First-principles data

Task: estimate the r2SCAN result for BiF2Cl(001) [Cmcm] (10.8 Å film).
Answer: CBM depth below vacuum 4.28 eV

Task: estimate the HSE06 result for the (010) surface of CuGaSTe [Cc] (12.0 Å film).
Answer: CBM depth below vacuum 3.49 eV

Task: estimate the HISS result for SrHOCl(11-20) [P63mc] (8.2 Å film).
Answer: CBM depth below vacuum 1.21 eV

Q: What does WC give for CrLi2NaO4(100) [I-42m] (5.0 Å film)?
A: The CBM depth below vacuum is 3.57 eV.

Task: estimate the MS-PBEl result for BiHgBaRb(110) [F-43m] (8.9 Å film).
Answer: CBM depth below vacuum 2.28 eV

Q: What does PBEsol give for the (110) surface of BaSiF6 [Fm-3m] (12.1 Å film)?
A: The CBM depth below vacuum is 2.24 eV.

Q: What does AM05 give for the (10-10) surface of MgZnSSe [P63mc] (3.5 Å film)?
A: The CBM depth below vacuum is 2.84 eV.

Q: What does LDA give for a 2D form of ordered Sb2S1.5Te1.5 [P2/m] (2 layers) (remark: doubtful: the cells may differ in a second way, such as a distortion that only some of them made, so their differences needn't come from the stated change)?
A: The CBM depth below vacuum is 5.04 eV.